1. Cs2 O8 P2 Zr1 (Pnma, No. 62): r²SCAN formation energy -2.71 eV/atom
2. Bi3 Cl1 O4 (C2/c, No. 15): HSE06 complexity factor of the electrons in HSE06 1, electron mass in HSE06, in the lightest direction 0.36 mₑ, electron mass in HSE06, in the heaviest direction 0.70 mₑ, least vertical distance from the electrons' band to the next, near its edge, in HSE06 0.34 eV, assured complexity factor of the electrons in HSE06 1, assured density-of-states mass of the electrons in HSE06 0.44 mₑ
3. C3 Mo2 Zr2 (R-3m, No. 166): r²SCAN density 7.66 g/cm³, energy above competing phases 46 meV/atom, cohesive energy 7.08 eV/atom, states at Fermi level 0.40 per eV per atom
4. PrTeSe2 (Cmcm): r2SCAN+D4 (remark: 4f moments left out) magnetic moment 0.00 μB/atom